Simulation summary

- SnIr2O6 [R-3m]: r2SCAN+rVV10 volume 12.0 Å³ per atom
- TiSn2As4 [P-3m1]: r2SCAN+rVV10 formation enthalpy -0.25 eV per atom
- CaCu3Re4O12 [Im-3]: r2SCAN+U shear elastic modulus 87 GPa, modulus of elasticity 234 GPa
- K2Ba4Fe4Sn3O17 [R32]: HSE06 hybrid DFT magnetization M 0.00 μ_B/atom